Calculated properties

We ran r²SCAN with independent particles and HSE06's gap, at 589 nm on Na₃Ag₃W₂O₆F₆ (R-3, #148) and found that its birefringence at 589 nm, if that lies below the direct gap is 0.174 and its refractive index at 589 nm, if that lies below the direct gap is 1.90.
We ran r²SCAN+U with independent particles and r²SCAN+U's gap, at 589 nm on Mg₂MnWO₆ (R3, #146) and found that its birefringence at 589 nm, if that lies below the direct gap is 0.081 and its refractive index at 589 nm, if that lies below the direct gap is 2.29.
When SrCaYBiO₆ (P-1, #2) is calculated with r²SCAN with independent particles and HSE06's gap, at 589 nm, the birefringence at 589 nm, if that lies below the direct gap is 0.024 and the refractive index at 589 nm, if that lies below the direct gap is 2.03.
We ran r²SCAN with independent particles and HSE06's gap, at 589 nm on beta-magnesium molybdate (C2/m, #12) and found that its birefringence at 589 nm, if that lies below the direct gap is 0.034 and its refractive index at 589 nm, if that lies below the direct gap is 1.95.
We ran r²SCAN with independent particles and HSE06's gap, at 589 nm on spinel zinc indate and found that its birefringence at 589 nm, if that lies below the direct gap is 0.000 and its refractive index at 589 nm, if that lies below the direct gap is 2.02.
When zinc orthostannate (R-3, #148) is calculated with r²SCAN with independent particles and HSE06's gap, at 589 nm, the birefringence at 589 nm, if that lies below the direct gap is 0.023 and the refractive index at 589 nm, if that lies below the direct gap is 1.94.
When Li2TiTeO6 (Pnn2) is calculated with r²SCAN with independent particles and HSE06's gap, at 589 nm, the birefringence at 589 nm, if that lies below the direct gap is 0.115 and the refractive index at 589 nm, if that lies below the direct gap is 2.02.
We ran r²SCAN with independent particles and HSE06's gap, at 589 nm on Mg₂ZnTe₃ (Cc, #9) and found that its birefringence at 589 nm, if that lies below the direct gap is 0.012 and its refractive index at 589 nm, if that lies below the direct gap is 2.59.
We ran r²SCAN with independent particles and HSE06's gap, at 589 nm on orthorhombic strontium zirconate (Pnma, #62) and found that its birefringence at 589 nm, if that lies below the direct gap is 0.010 and its refractive index at 589 nm, if that lies below the direct gap is 2.02.
We ran r²SCAN+rVV10 with independent particles and HSE06's gap, at 589 nm on wurtz-stannite copper zinc silicon sulfide and found that its birefringence at 589 nm, if that lies below the direct gap is 0.092 and its refractive index at 589 nm, if that lies below the direct gap is 2.64.
We ran r²SCAN with independent particles and HSE06's gap, at 589 nm on ZnGa2GeN4 (Pmn21) and found that its birefringence at 589 nm, if that lies below the direct gap is 0.024 and its refractive index at 589 nm, if that lies below the direct gap is 2.27.
When YAlCO (P63mc) is calculated with r²SCAN with independent particles and HSE06's gap, at 589 nm, the birefringence at 589 nm, if that lies below the direct gap is 0.287 and the refractive index at 589 nm, if that lies below the direct gap is 2.68.
We ran r²SCAN+rVV10 with independent particles and HSE06's gap, at 589 nm on Zr₃O₃N₂ (Cmcm, #63) and found that its birefringence at 589 nm, if that lies below the direct gap is 0.189 and its refractive index at 589 nm, if that lies below the direct gap is 2.33.
When BaBiO(BO₃) (Pnma, #62) is calculated with r²SCAN with independent particles and HSE06's gap, at 589 nm, the birefringence at 589 nm, if that lies below the direct gap is 0.113 and the refractive index at 589 nm, if that lies below the direct gap is 1.97.
We ran r²SCAN with independent particles and HSE06's gap, at 589 nm on calcium azide (Fddd, #70) and found that its birefringence at 589 nm, if that lies below the direct gap is 0.724 and its refractive index at 589 nm, if that lies below the direct gap is 1.95.
When beta-copper tetraborate is calculated with r²SCAN+U with independent particles and r²SCAN+U's gap, at 589 nm, the birefringence at 589 nm, if that lies below the direct gap is 0.164 and the refractive index at 589 nm, if that lies below the direct gap is 1.89.